Calculated properties

3C-silicon carbide in F-43m, #216, K_Si, +1 charge state with 2 unpaired e⁻, excluding scattering by free carriers by PBEsol (partly with r2SCAN force constants) + T-matrix and Boltzmann transport (remark: the same calculation in r2SCAN missed its lab check on dopants that give free carriers; the defect's scattering is probably a little low; leaves out scattering by the defect's spin or reorientation; may not be converged in the phonon mesh; rough, as it's largely extrapolated to long waves) => lattice thermal conductivity at 300 K (1e21 defects/cm³) 54.4 W/(m K)